Q: What does HSE06 give for a nearest-neighbor Zn_Al–H_i pair in AlN (charge +1, spin 1/2, about Cs symmetry, nucleus: Al with 4 N at 1.86 to 1.94 Å, 1.94 Å from the atom with the most spin)?
A: The aluminum-27 nuclear quadrupole coupling eQV_zz/h is 7.90 MHz, the quadrupole asymmetry parameter is 0.58, the Voronoi atomic spin population ρ is 0.000 electrons, the atomic s spin population ρ_s (PAW sphere) is -0.002 electrons, the integrated p spin density inside the atomic PAW sphere is -0.002 electrons and the d-orbital spin population in the atom's PAW sphere is 0.004 electrons.